First-principles data

r²SCAN predicts that Al₇Hf (space group Fm3̄m, no. 225) has a calculated energy band gap of 0.00 eV.
HSE12s predicts that ScAuAg (space group I4mm) (+2% uniaxial strain along [110]) has an average volume per atom of 18.9 Å³/atom.
GGA-PBEsol predicts that Bi₂CaLi₂Sr (space group P3̄m1, no. 164) has a c33 of 50.81 GPa, a c44 of 28.66 GPa, a VRH Poisson's ratio of 0.178, a longitudinal acoustic velocity (polycrystalline average) of 3.492 km/s, a S-wave velocity of the polycrystalline material of 2.185 km/s and a ΘD (elastic) of 239.6 K.
GGA-PBEsol gives Sc2C (space group P-3m1) (+0.5% biaxial strain in the (0001) plane) a mean density of states in a window of roughly ±0.2 eV centred on EF of 0.930 states/eV per atom, a mean magnitude of the group velocity on the Fermi surface of 2.104 10⁵ m/s, a strain-induced change in total energy of 0.705 meV atom⁻¹ and an average in-plane stress (σxx + σyy)/2 (tensile > 0) of 1.210 GPa.
GGA-PBEsol gives PtCuSb2 (space group P-3m1) (on the lattice of NiCuSb2) a mean density of states in a window of roughly ±0.2 eV centred on EF of 0.333 states/eV per atom.
PET-MAD-S 1.6 (machine-learned potential) gives Al₅N₆Sc (space group P3m1, no. 156) (remark: without LO-TO splitting) a highest optical phonon frequency at Γ of 844 cm-1.
LDA predicts that Cd3ZnTe4 (space group P3m1) has an electron effective mass of 0.06 m0.
LDA predicts that WNi3Mg2 (space group P4/mmm) has an average volume per atom of 12.9 Å³/atom.
HSE06 gives BBaLiO₃ (space group C2/m, no. 12) (remark: doubtful: it includes the strain energy of another functional's geometry) a formation enthalpy of -2.62 eV atom⁻¹.
DD-PBE0 gives Cs₃HIRbTe (space group I4mm, no. 107) a calculated energy band gap of 3.82 eV.
GGA-PBEsol predicts that As₅BGa₂In₂ (space group I4̄m2, no. 119) (+3% uniaxial strain along [110]) has a calculated energy band gap of 0.00 eV.
HISS gives AgCuAl2S4 (space group I-42m) an electron effective mass of 0.26 m0.
HSE06+D3(BJ) predicts that gallium(II) selenide (space group R3̄m, no. 166) (on the lattice of GaS) has a calculated energy band gap of 1.48 eV. Experimentally, unstrained GaSe (phase not stated) has a band gap of 2.05 eV (298 K).
r²SCAN predicts that GeNa₂PbSe₄ (space group Cm, no. 8) (+2.25% biaxial strain in the (010) plane, other dimensions held) has a calculated energy band gap of 1.75 eV.
GGA-PBEsol predicts that AlAsGa₂P₂ (space group P3̄m1, no. 164) has a minimum optical phonon frequency ω_min at the Γ point (imaginary modes negative) of 67.95 cm-1, a phonon-limited basal-plane resistivity at 300 K of 36.59 μΩ cm, a phonon-limited electrical resistivity ρc at 300 K of 36.02 μΩ cm, an EPC constant λ of 1.103 and an average distance an electron travels between collisions at 300 K of 3.407 nm.
r2SCAN+rVV10+SOC gives PbSSe₃Sn₂Zn (space group Cm, no. 8) a formation enthalpy of -0.53 eV atom⁻¹.